Computed values

Formula, Symmetry, Case, Method, Total magnetization of the cell [Bohr magnetons], Highest spin moment of any atom [Bohr magnetons]
β-Y2Si2O7, #12, "Ga at the Si position, 25% Ga", revTPSS, 0.998, 0.389